Calculated properties

Q: What does r²SCAN+rVV10 give for the reaction Ir(MeCp)(chd) → Ir(MeCp)* + chd (Ir(MeCp)(chd) = (1,3-cyclohexadiene)(methylcyclopentadienyl)iridium) on a-SiO2 with a surface OH coverage of 4.1 per nm² (lateral cell area: 1.45 nm²) (remark: one patch of a glass that a learned potential made; the slab has a lower form)?
A: The Ir-O distance at the transition state (a bond that the reaction forms) is 4.14 Å, the Ir-C distance at the transition state (a bond that the reaction breaks, shortest of 4) is 2.08 Å, the Ir-C distance at the transition state (a bond that the reaction breaks, longest of 4) is 3.43 Å and the lower bound on the transition state's imaginary frequency is 93 cm-1.

Q: What does transition-state theory on rev-vdW-DF2//r²SCAN+rVV10 give for bis(ethylbenzene)molybdenum adsorbed on a full inhibitor layer of aniline (bound by aniline → C6H6N* + ½ H2; 2.7 per nm²) on pristine W(110) (1.48 nm² periodic slab, gas held at 10 Pa) (remark: not checked against measurements; a structure isn't fully relaxed; with estimated vibrations)?
A: The log10 of the equilibrium fractional coverage by the intact molecule, ignoring reactions (250 °C) is -7.2.